With LDA, we obtain for Hf3Pt (space group P63/mmc, hexagonal) (at 10 GPa) a density of states within about 0.2 eV of the Fermi level of 0.955 states/eV per atom.